Computed values

Calculations on barium holmium cobalt selenide (Ba2HoCoSe5) (P-1, triclinic) with GGA-PBE yield a unit cell dimension a of 7.343 Å, a unit-cell edge length b of 8.692 Å and a lattice parameter c of 9.404 Å.
Experiment gives VC (Fm-3m) a formation enthalpy of -101.78 kJ/mol (298 K). With GGA-PBE, we obtain for cubic VC a formation energy from the elements of -0.50 eV/atom.